With r2SCAN+U, we obtain for CuTlAsO4 (space group C2/c) an abs(m_spin) on Cu (SOC) of 0.69 μ_B.
Calculations on Ga5InLa6 (space group Immm) with r2SCAN meta-GGA yield a CIE L* of 84, a redness (a*) of -4, a CIELAB b* of 1 and a C* (CIELAB color) of 5.